According to DFT-PBE, tetragonal V2B in I4/m (spin-unpolarized) has a heat of formation of -0.57 eV/atom.

At the DFT (r2SCAN) level, rhombohedral Al2GeVO6 in R-3 shows a mean atomic volume of 9.3 A^3/atom.

According to DFT-PBE, hexagonal Ga2Tb in P6/mmm (remark: 4f moments left out) has a net spin moment of 0.00 μ_B/atom.

At the DFT-PBE level, monoclinic Be2Mg5B12 in P2/m shows a heat of formation of -0.12 eV/atom.